Simulation summary

Task: estimate the DFT-PBEsol result for randomly placed Cu atoms on Ta sites in Ta (space group Im-3m) (3.0 per 100 lattice sites).
Answer: typical Cu–Cu NN distance 4.69 Å, typical dNN(Cu→Ta) 2.80 Å and typical Ta–Ta NN distance 2.81 Å